First-principles data

DFT (r2SCAN) run on rhombohedral Ag3Bi3SnS8 in R-3m finished: per-axis rms displacement of Ag atoms from equilibrium at 0 K = 0.052 Å, per-axis rms displacement of Bi atoms from equilibrium at 0 K = 0.037 Å, per-axis rms displacement of Sn atoms from equilibrium at 0 K = 0.039 Å, per-axis rms displacement of S atoms from equilibrium at 0 K = 0.058 Å
DFT (r2SCAN) run on triclinic BaAuF6 in P-1 finished: per-axis rms displacement of Ba atoms from equilibrium at 0 K = 0.040 Å, per-axis rms displacement of Au atoms from equilibrium at 0 K = 0.032 Å, per-axis rms displacement of F atoms from equilibrium at 0 K = 0.067 Å
DFT (r2SCAN) run on MgRu2O6 in P42/mnm finished: per-axis rms displacement of Mg atoms from equilibrium at 0 K = 0.049 Å, per-axis rms displacement of Ru atoms from equilibrium at 0 K = 0.029 Å, per-axis rms displacement of O atoms from equilibrium at 0 K = 0.053 Å
r²SCAN+rVV10 run on orthorhombic Sr2ZnAs2 in Ibam finished: per-axis rms displacement of Sr atoms from equilibrium at 0 K = 0.045 Å, per-axis rms displacement of Zn atoms from equilibrium at 0 K = 0.047 Å, per-axis rms displacement of As atoms from equilibrium at 0 K = 0.044 Å
DFT (r2SCAN) run on pyrochlore terbium titanate finished: per-axis rms displacement of Tb atoms from equilibrium at 0 K = 0.039 Å, per-axis rms displacement of Ti atoms from equilibrium at 0 K = 0.047 Å, per-axis rms displacement of O atoms from equilibrium at 0 K = 0.055 Å
DFT (r2SCAN) run on BaCeN2 in P63/mmc finished: per-axis rms displacement of Ba atoms from equilibrium at 0 K = 0.037 Å, per-axis rms displacement of Ce atoms from equilibrium at 0 K = 0.032 Å, per-axis rms displacement of N atoms from equilibrium at 0 K = 0.069 Å
r²SCAN+rVV10 run on tetragonal In2AsP in P-4m2 finished: per-axis rms displacement of In atoms from equilibrium at 0 K = 0.041 Å, per-axis rms displacement of As atoms from equilibrium at 0 K = 0.042 Å, per-axis rms displacement of P atoms from equilibrium at 0 K = 0.050 Å
DFT (r2SCAN) run on SrMnN2 in P21/c finished: per-axis rms displacement of Sr atoms from equilibrium at 0 K = 0.043 Å, per-axis rms displacement of Mn atoms from equilibrium at 0 K = 0.041 Å, per-axis rms displacement of N atoms from equilibrium at 0 K = 0.063 Å
r²SCAN+rVV10 run on triclinic Pt2VS6 in P-1 finished: per-axis rms displacement of Pt atoms from equilibrium at 0 K = 0.030 Å, per-axis rms displacement of V atoms from equilibrium at 0 K = 0.048 Å, per-axis rms displacement of S atoms from equilibrium at 0 K = 0.049 Å
DFT (r2SCAN) run on orthorhombic CsCdP3O9 in Pnma finished: per-axis rms displacement of Cs atoms from equilibrium at 0 K = 0.048 Å, per-axis rms displacement of Cd atoms from equilibrium at 0 K = 0.039 Å, per-axis rms displacement of P atoms from equilibrium at 0 K = 0.045 Å, per-axis rms displacement of O atoms from equilibrium at 0 K = 0.066 Å
DFT (r2SCAN) run on tetragonal AgGa5S8 in P-42m finished: per-axis rms displacement of Ag atoms from equilibrium at 0 K = 0.053 Å, per-axis rms displacement of Ga atoms from equilibrium at 0 K = 0.044 Å, per-axis rms displacement of S atoms from equilibrium at 0 K = 0.052 Å
r²SCAN+rVV10 run on monoclinic Tl2PaBr6 in P2_1/c finished: per-axis rms displacement of Tl atoms from equilibrium at 0 K = 0.052 Å, per-axis rms displacement of Pa atoms from equilibrium at 0 K = 0.038 Å, per-axis rms displacement of Br atoms from equilibrium at 0 K = 0.058 Å
DFT (r2SCAN) run on trigonal Ti6CO2 in P-31m finished: per-axis rms displacement of Ti atoms from equilibrium at 0 K = 0.041 Å, per-axis rms displacement of C atoms from equilibrium at 0 K = 0.054 Å, per-axis rms displacement of O atoms from equilibrium at 0 K = 0.052 Å
r²SCAN+rVV10 run on monoclinic C6H6N4S2 in P2_1/c finished: per-axis rms displacement of C atoms from equilibrium at 0 K = 0.064 Å, per-axis rms displacement of H atoms from equilibrium at 0 K = 0.153 Å, per-axis rms displacement of N atoms from equilibrium at 0 K = 0.072 Å, per-axis rms displacement of S atoms from equilibrium at 0 K = 0.065 Å
DFT (r2SCAN) run on orthorhombic GdInO3 (gadolinium indate) in Pnma finished: per-axis rms displacement of Gd atoms from equilibrium at 0 K = 0.033 Å, per-axis rms displacement of In atoms from equilibrium at 0 K = 0.032 Å, per-axis rms displacement of O atoms from equilibrium at 0 K = 0.059 Å
DFT (r2SCAN) run on tetragonal NaAgF4 in I4/mcm finished: per-axis rms displacement of Na atoms from equilibrium at 0 K = 0.068 Å, per-axis rms displacement of Ag atoms from equilibrium at 0 K = 0.039 Å, per-axis rms displacement of F atoms from equilibrium at 0 K = 0.068 Å
DFT (r2SCAN) run on triclinic BaAsF5 in P-1 finished: per-axis rms displacement of Ba atoms from equilibrium at 0 K = 0.040 Å, per-axis rms displacement of As atoms from equilibrium at 0 K = 0.044 Å, per-axis rms displacement of F atoms from equilibrium at 0 K = 0.072 Å
DFT (r2SCAN) run on cubic NiP2 in Pa-3 finished: per-axis rms displacement of Ni atoms from equilibrium at 0 K = 0.035 Å, per-axis rms displacement of P atoms from equilibrium at 0 K = 0.043 Å
r²SCAN+U run on cubic MgFe2O4 (magnesium ferrite) in Fd-3m finished: per-axis rms displacement of Mg atoms from equilibrium at 0 K = 0.049 Å, per-axis rms displacement of Fe atoms from equilibrium at 0 K = 0.039 Å, per-axis rms displacement of O atoms from equilibrium at 0 K = 0.053 Å
DFT (r2SCAN) run on Ba2Sr(BO3)2 in R-3m finished: per-axis rms displacement of Ba atoms from equilibrium at 0 K = 0.039 Å, per-axis rms displacement of Sr atoms from equilibrium at 0 K = 0.039 Å, per-axis rms displacement of B atoms from equilibrium at 0 K = 0.055 Å, per-axis rms displacement of O atoms from equilibrium at 0 K = 0.065 Å
DFT (r2SCAN) run on calcium ferrite-type strontium scandate finished: per-axis rms displacement of Sr atoms from equilibrium at 0 K = 0.037 Å, per-axis rms displacement of Sc atoms from equilibrium at 0 K = 0.040 Å, per-axis rms displacement of O atoms from equilibrium at 0 K = 0.054 Å
DFT (r2SCAN) run on hexagonal La2OSeF2 in P6_3/m finished: per-axis rms displacement of La atoms from equilibrium at 0 K = 0.033 Å, per-axis rms displacement of O atoms from equilibrium at 0 K = 0.057 Å, per-axis rms displacement of Se atoms from equilibrium at 0 K = 0.043 Å, per-axis rms displacement of F atoms from equilibrium at 0 K = 0.062 Å
r²SCAN+rVV10 run on La2ZnS4 in Pnma finished: per-axis rms displacement of La atoms from equilibrium at 0 K = 0.040 Å, per-axis rms displacement of Zn atoms from equilibrium at 0 K = 0.050 Å, per-axis rms displacement of S atoms from equilibrium at 0 K = 0.055 Å
DFT (r2SCAN) run on BaAu2O4 in I41/a finished: per-axis rms displacement of Ba atoms from equilibrium at 0 K = 0.037 Å, per-axis rms displacement of Au atoms from equilibrium at 0 K = 0.029 Å, per-axis rms displacement of O atoms from equilibrium at 0 K = 0.056 Å